MVS run on ScSb3Se4Te2 in Pm, nanosheet, 2-layer slab (remark: doubtful) finished: E_vac − E_CBM = 3.5 eV